V3Mo3Ge2 (space group No. 155)
functional: HSEsol
calculated band gap Eg: 0.00 eV